{"formula": "ScO2", "sg": "C2/m", "xc": "r²SCAN", "modulus of rigidity [GPa]": 95.0, "Young's modulus E [GPa]": 244, "Poisson's ratio (μ)": 0.29, "D_calc [g cm⁻³]": 4.04, "bulk modulus [GPa]": 190, "universal elastic anisotropy index": 0.54}
{"formula": "Au2CaBaSb2", "sg": "P-3m1", "xc": "r2SCAN+rVV10", "modulus of rigidity [GPa]": 32.4, "Young's modulus E [GPa]": 81.7, "Poisson's ratio (μ)": 0.26, "D_calc [g cm⁻³]": 8.18, "bulk modulus [GPa]": 51.5, "universal elastic anisotropy index": 0.86}
{"formula": "BaMnIrP2", "sg": "I-4m2", "xc": "r²SCAN", "modulus of rigidity [GPa]": 36.6, "Young's modulus E [GPa]": 94.0, "Poisson's ratio (μ)": 0.28, "D_calc [g cm⁻³]": 7.43, "bulk modulus [GPa]": 72.6, "universal elastic anisotropy index": 0.52}
{"formula": "Y2Co2Zn3", "sg": "C2/m", "xc": "r²SCAN", "modulus of rigidity [GPa]": 39.7, "Young's modulus E [GPa]": 104, "Poisson's ratio (μ)": 0.31, "D_calc [g cm⁻³]": 6.68, "bulk modulus [GPa]": 88.7, "universal elastic anisotropy index": 0.49}
{"formula": "In4Pt2YCa", "sg": "Amm2", "xc": "r²SCAN", "modulus of rigidity [GPa]": 37.4, "Young's modulus E [GPa]": 98.2, "Poisson's ratio (μ)": 0.31, "D_calc [g cm⁻³]": 9.10, "bulk modulus [GPa]": 87.6, "universal elastic anisotropy index": 1.0}
{"formula": "Nb7B6C3", "sg": "Cmmm", "xc": "r²SCAN", "modulus of rigidity [GPa]": 214, "Young's modulus E [GPa]": 517, "Poisson's ratio (μ)": 0.21, "D_calc [g cm⁻³]": 7.39, "bulk modulus [GPa]": 296, "universal elastic anisotropy index": 0.10}
{"formula": "Zr2AsSe2", "sg": "R-3m", "xc": "r2SCAN+rVV10", "modulus of rigidity [GPa]": 29.6, "Young's modulus E [GPa]": 73.7, "Poisson's ratio (μ)": 0.25, "D_calc [g cm⁻³]": 5.92, "bulk modulus [GPa]": 43.4, "universal elastic anisotropy index": 2.2}
{"formula": "Sn2Ru2LaCa", "sg": "P4mm", "xc": "r²SCAN", "modulus of rigidity [GPa]": 35.3, "Young's modulus E [GPa]": 90.4, "Poisson's ratio (μ)": 0.28, "D_calc [g cm⁻³]": 6.98, "bulk modulus [GPa]": 66.6, "universal elastic anisotropy index": 1.4}